Q: What does r2SCAN meta-GGA give for CdSc2S4 in Cmcm, #63?
A: The magnetization M is 0.00 Bohr magnetons per atom.